DFT results

According to HSE06, Al substituting for In in Ti4InSnC2 [P-6m2] (1 in 4) has a density of states N(E) averaged over approximately EF ± 0.4 eV of 0.314 states/eV per atom. Measurements on undoped HgSe (F-43m) find a band gap of 0.0 eV (zero-gap material). At the rev-vdW-DF2 level, substitutional Te on the Se site (TeSe) in cinnabar-type mercury selenide [P3_221] (1 of 12 replaced) shows a calculated maximum gap around the Fermi energy of 0.566 eV and a calculated energy gap between occupied and unoccupied states of 0.566 eV. According to HSE06, the neutral W vacancy (VW) in TaWMo5 [I4mm] (35 atoms/cell) has a density of states N(E) averaged over approximately EF ± 0.4 eV of 0.464 states/eV per atom. According to BEEF-vdW, the (010) CsSnF2Br surface [Cm] (7.1 Å thick film) has an electron affinity χ of 2.6 eV. At the r2SCAN level, a neutral Ga-on-Mg antisite in MgGaSnN3 [Cc] (36-atom cell, from the pure elements) shows an E_form of 2.0 eV. At the HISS level, the (11-20) CaAuAs surface [P6_3mc] (4.4 Å thick film) (remark: doubtful: it includes the strain energy of another functional's geometry) shows a surface energy γ of 0.9 J m-2. At the r2SCAN level, Cu12GaGe3 [Fmm2] shows a density of states N(E) averaged over approximately EF ± 0.4 eV of 0.271 states/eV per atom. At the HSE06 level, a neutral Sb-on-Pd antisite in MgPt4PdSb [P4/mmm] (28-atom cell) shows a density of states N(E) averaged over approximately EF ± 0.4 eV of 0.250 states/eV per atom. At the r2SCAN level, the (10-11) Sc4Ir2Pt surface [R-3m] (11.5 Å thick film) shows a work function of 3.0 eV. At the r2SCAN level, HfZrAu2 [P4mm] shows a unit-cell edge length a of 3.518 Å and a lattice parameter c of 6.336 Å. At the r2SCAN level, Zr substituting for Hg in HgTe [F-43m] (1 in 16) shows a unit-cell edge length a of 6.591 Å, a ⟨d⟩ from the doped site to its 4 NNs of 2.825 Å and a relative change in mean atomic volume of 0.749 %. According to r2SCAN+rVV10, the (001) FePSe surface [P2_1/c] (10.6 Å thick film) has a surface energy γ of 0.9 J m-2. As measured, ZnGeAs2 (I-42d) has a transverse speed of sound of 2.73 km/s and a Debye temperature of 263 K (from elastic constants). At the SOGGA11 level, chalcopyrite ZnGeAs2 [I-42d] shows a C44 of 41.49 GPa, a Poisson's ratio (Hill) of 0.308, a polycrystalline longitudinal elastic wave velocity vl of 4.592 km s⁻¹, a shear sound speed (polycrystalline) of 2.420 km s⁻¹ and a θD^el of 284.7 K. At the r2SCAN level, Ba2IrGa [R3m] shows a density of states N(E) averaged over approximately EF ± 0.4 eV of 0.900 states/eV per atom. At the PBEsol level, ZrV6Fe2 [C2/m] shows a volume per atom of 13 Å³ per atom. According to HSE06, the neutral Ir vacancy (VIr) (4-fold site) in Sr2Ir3AgGa4 [P-4m2] (30 atoms/cell) has a density of states N(E) averaged over approximately EF ± 0.4 eV of 0.410 states/eV per atom.